Computed values

At the r²SCAN level, the (001) surface of CuRh(SO4)2 (space group C2/m) (ending in half a plane of Cu over O) shows a workfunction of 5.5 eV. According to r2SCAN+rVV10, SrCaIrGa (space group R3m) has a single-layer strain on separation from the parent crystal of 1.1 %, a bulk interlayer spacing of 7.67 angstrom and a distance of closest approach between atoms of different layers of 4.46 angstrom. At the r²SCAN level, sulfur dissolved at low concentration in AlB2Fe2 MAB phase (remark: it replaces Al) shows a solution energy E_sol at solute saturation of 4.81 eV and a solute relaxation volume of 4.2 Å³ per solute atom. According to r2SCAN+rVV10, the (101) facet of Mg3SeTe2 (space group Cc, monoclinic) (Mg termination above MgTe2Se) has a mean specific surface energy of 0.51 J m⁻² and an average isotropic surface stress (positive = tensile) of 0.2 N/m. According to r²SCAN, BaSO4 (space group Pnma) has a distance to the convex hull of 0.0 meV per atom, a cohesive energy of the solid of 5.18 eV/atom and a crystal density of 4.45 g/cm3. Experiment gives it a cohesive energy of 2929 kJ/mol (298 K, enthalpy of atomisation at 298.15 K) and a density of 4.48 g/cm³ (298 K). At the r²SCAN level, the (100) surface of Sb3O7F (space group Cmmm) (ending in 2 O over Sb3O3F) shows a mean of the two principal surface stresses (tension positive) of 1.8 N/m. At the r2SCAN with HSE06 band edges level, a F_S center in Hg2S3Zn (space group Cmc21, orthorhombic) (Wyckoff site 4a, x = 0, y = 0.36, z = 0.85) shows a (+/0) donor level above the valence band of 1.25 eV and a donor ionization energy (+/0) of 0.01 eV. At the r²SCAN level, the (101) facet of D022 InPd3 (Pd termination above Pd and In and, on the other side, Pd termination above In) shows a mean specific surface energy of 1.61 J m⁻² and an average isotropic surface stress (positive = tensile) of 1.3 N/m. At the r2SCAN+rVV10 with HSE06 band edges level, a Li_Ca center in ordered Sr0.5Ca0.5Se (space group P4/nmm, tetragonal) (under the most favorable growth conditions for the defect) (remark: further charges may be stable) shows an E_form (EF at midgap) of 0.16 eV. At the r2SCAN with HSE06 band edges level, a Li_Mg center in olivine-type GeMg2S4 (Wyckoff 4c, x = 0.23, y = 0.25, z = 0.5, in the chemical potential limit that most favors the defect) (remark: further charges may be stable) shows an E_form (EF at midgap) of 0.15 eV. At the r²SCAN level, the (101) facet of EuP2Pd2 (space group I4/mmm, tetragonal) (a half-occupied layer of Eu termination above Pd) shows a mean of the two principal surface stresses (tension positive) of 1.0 N/m. According to r²SCAN, the (100) facet of O4RhTa (space group I41md, tetragonal) (O termination above RhTaO2) has a workfunction of 6.2 eV. At the HSE level, F on O's site next to La on Hf's site in HfSiO4 (space group I41/amd) shows a binding energy for EF at the VBM (positive = bound) of 0.07 eV, a binding energy for EF at midgap (positive = bound) of 0.66 eV and a binding energy for neutral pair from neutral constituents (positive = bound) of 6.35 eV. According to r2SCAN+rVV10, the (11-20) facet of Ge3Se2Te (space group P3m1, trigonal) (Ge3Se2Te termination above Ge3Se2Te) has a mean of the two principal surface stresses (tension positive) of 0.4 N/m. At the r²SCAN level, the (101) facet of B4Co4Tb (space group P42/nmc, tetragonal) (a half-occupied layer of Tb2B2 termination above Co, Co2B3, Co, Co, Co2B3, Co, Tb2B2 and Co) (remark: 4f moments left out) shows a sphere-integrated magnetic moment of the topmost cobalt atoms of 0.93 Bohr magnetons. At the r²SCAN level, the (111) facet of CrVO4-type indium phosphate (a half-occupied layer of In termination above O) shows a surface energy per unit area of 1.0 J m⁻².